CaTl2O4 (Cmcm), Ge substituting for Tl, 1 in 12
functional: DFT (PBEsol)
substitution energy: -2.5 eV